DFT results

r2SCAN predicts that monoclinic LaCoGeSi (space group P2$_{1}$/m) has a distance between the nearest cobalt and silicon atoms of 2.32 angstrom, a distance between the nearest cobalt and germanium atoms of 2.42 angstrom and a distance between the nearest lanthanum and silicon atoms of 3.03 angstrom. r2SCAN gives tetragonal Zr$_{5}$Al$_{11}$ (space group P4mm) a distance between the nearest zirconium and aluminum atoms of 2.85 angstrom and a shortest Al–Al bond length of 2.88 angstrom. r2SCAN predicts that tetragonal Ta$_{3}$W$_{4}$Cr (space group P4/mmm) has a distance between the nearest tungsten and chromium atoms of 2.67 angstrom and a distance between the nearest tantalum and tungsten atoms of 2.76 angstrom. r2SCAN+rVV10 gives trigonal Cs$_{2}$O (space group P$\bar{3}$m1) a distance between the nearest cesium and oxygen atoms of 2.82 angstrom. r2SCAN gives hexagonal Hf$_{6}$RhSb$_{2}$ (space group P$\bar{6}$2m) a distance between the nearest hafnium and rhodium atoms of 2.64 angstrom and a distance between the nearest hafnium and antimony atoms of 2.98 angstrom. r2SCAN gives monoclinic Sr$_{2}$Ti$_{4}$O$_{9}$F$_{2}$ (space group C2/m) a distance between the nearest titanium and oxygen atoms of 1.76 angstrom, a distance between the nearest titanium and fluorine atoms of 2.29 angstrom and a distance between the nearest strontium and fluorine atoms of 2.47 angstrom. r2SCAN predicts that orthorhombic Ca$_{3}$AlSn$_{2}$ (space group Pnma) has a distance between the nearest aluminum and tin atoms of 2.71 angstrom, a distance between the nearest calcium and aluminum atoms of 3.10 angstrom and a distance between the nearest calcium and tin atoms of 3.18 angstrom. r2SCAN gives rhombohedral BaAgBe$_{2}$Cl$_{8}$ (space group R$\bar{3}$) a distance between the nearest beryllium and chlorine atoms of 2.02 angstrom, a distance between the nearest silver and chlorine atoms of 2.62 angstrom and a distance between the nearest barium and chlorine atoms of 3.41 angstrom. r2SCAN predicts that rhombohedral K$_{2}$TlPu$_{3}$O$_{12}$ (space group R$\bar{3}$m) has a distance between the nearest plutonium and oxygen atoms of 1.79 angstrom, a distance between the nearest potassium and oxygen atoms of 2.79 angstrom and a distance between the nearest thallium and oxygen atoms of 3.00 angstrom. r2SCAN gives Na2LiAs2 (space group C2/m) a shortest As–As bond length of 2.39 angstrom, a distance between the nearest lithium and arsenic atoms of 2.62 angstrom and a distance between the nearest sodium and arsenic atoms of 3.02 angstrom. r2SCAN+U gives spinel Li$_{2}$NiGe$_{3}$O$_{8}$ a distance between the nearest germanium and oxygen atoms of 1.87 angstrom, a distance between the nearest lithium and oxygen atoms of 1.95 angstrom and a distance between the nearest nickel and oxygen atoms of 2.08 angstrom. r2SCAN+rVV10 predicts that orthorhombic C$_{8}$H$_{8}$Cl$_{2}$N$_{4}$Zn (space group Ccce) has a distance between the nearest carbon and hydrogen atoms of 1.08 angstrom, a distance between the nearest carbon and nitrogen atoms of 1.33 angstrom, a distance between the nearest zinc and nitrogen atoms of 2.18 angstrom and a distance between the nearest zinc and chlorine atoms of 2.42 angstrom.